First-principles data

optB88-vdW//rev-vdW-DF2 gives (CH3)3CNH adspecies on the Al termination of Al3Ta(110) (remark: the same calculation in rev-vdW-DF2 missed its lab check) a formation energy (against CH4(g), NH3(g) and H2(g)) of 1.15 eV. RPBE//rev-vdW-DF2 predicts that the dissociation step *COH → *OH + *C on the (111) facet of Ir has an activation barrier from the adsorbed reactant of 1.80 eV. rev-vdW-DF2 gives Ge adsorbed on free-standing single-layer 2H-WS2 (remark: not checked against measurements) a binding energy of the free neutral atom to the sheet (positive if bound) of 1.17 eV. ωB97X-D3(BJ) predicts that gaseous Ag(CO) (name: carbonylsilver) has a zero-point energy of 0.152 eV.